Simulation summary

## PdPtAl2 (space group Fm-3m)
linear response in PBEsol results
EPC constant λ: 0.66

## Ac3Th (space group P4/mmm)
linear response in PBEsol results
EPC constant λ: 1.28